Computed values

r²SCAN+rVV10 gives KSrI₂Br (space group Cmcm) a ΔH_f of -2.0 eV per atom. r2SCAN predicts that Sc2HfB6 (space group P6/mmm) has a 450 nm reflectance of 46 %, a 550 nm reflectance of 38 %, a 633 nm reflectance of 30 % and a 650 nm reflectance of 28 %. r2SCAN gives Cr₄Ga intermetallic (space group I4/m) a magnetic moment of 0.0 Bohr magnetons per atom. r2SCAN gives the thallium scandium fluoride Tl₂ScF₅ (space group C2/c) a hole effective mass along the b axis of 1.4 mₑ, a hole eff. mass (a direction) of 1.7 mₑ and an effective mass of holes along c* of 25 mₑ. r2SCAN predicts that Sr₃Al₄ intermetallic (space group Immm) has a C11 of 86.4 GPa, a C12 of 17.8 GPa, a C13 of 17.0 GPa, a C22 of 47.0 GPa, a C23 of 24.7 GPa and a C33 of 60.4 GPa. r2SCAN gives the potassium lithium strontium bromide KLiSrBr₄ (space group P2₁/m) a non-SOC r2SCAN band gap of 4.90 eV. r2SCAN gives LuNi4Cd (space group F-43m) a n(Lu 5d) per atom summed over filled states of 2.7, a lutetium 5d band centre (filled states only, Fermi level at zero) of -2.75 eV, a n(Lu 4f) per atom summed over filled states of 14, a lutetium 4f band centre (filled states only, Fermi level at zero) of -4.34 eV, a n(Ni 3d) per atom summed over filled states of 8.9 and a nickel 3d band centre (filled states only, Fermi level at zero) of -1.78 eV. r²SCAN+rVV10 gives Ag₃ThBr₂Cl₆ (space group C2/m) a plasma frequency of 1.27 eV, a root mean square (RMS) electron velocity on the Fermi surface of 1.68 ×10⁵ m/s, a ρ_0 × λ of 55.6 ×10⁻¹⁶ Ω m², a lowest Drude plasma frequency of 1.05 eV, a max. plasma freq. of 1.52 eV and an electrical resistivity times electron mean free path (ρ·λ) for transport along the best axis of 41.0 ×10⁻¹⁶ Ω m². r2SCAN gives SrCaB₂O₅ (space group Pbca) an atomic volume of 13 Å³ per atom. r2SCAN predicts that Mg3Zn (space group Cmcm) has a plasma frequency of 5.99 eV, a root mean square (RMS) electron velocity on the Fermi surface of 8.91 ×10⁵ m/s, a ρ_0 × λ of 13.2 ×10⁻¹⁶ Ω m², a lowest Drude plasma frequency of 5.88 eV, a max. plasma freq. of 6.16 eV and an electrical resistivity times electron mean free path (ρ·λ) for transport along the best axis of 12.6 ×10⁻¹⁶ Ω m². r2SCAN predicts that the barium indium germanide BaIn₆Ge₂ (space group P4/mmm) has a ΔH_f of -0.2 eV per atom. HSE06 predicts that SrAuScS3 (space group P21/m) has a theoretical E_g (with SOC) of 0.12 eV. r²SCAN+rVV10 predicts that the rubidium rhodium uranium selenide Rb₂Rh₂USe₆ (space group C2/m) has a theoretical lowest direct bandgap of 0.44 eV and a theoretical E_g (with SOC) of 0.32 eV. r2SCAN predicts that SrMg4Rh2 (space group P42/mnm) has an atomic volume of 21 Å³ per atom. r2SCAN gives the hafnium palladium silicide HfPdSi (space group P6̄2m) an optical dielectric constant (real part, 633 nm) of 5.7 and an imaginary dielectric function ε_2(633 nm) of 18. r2SCAN gives SrMg2Ir2 (space group I4/mmm) a (ρλ)_max (worst transport axis) of 194 ×10⁻¹⁶ Ω m².